{"compound": "Sc4Sb3Se", "space_group": "Pm-3m", "method": "BEEF-vdW", "bulk modulus [GPa]": 65}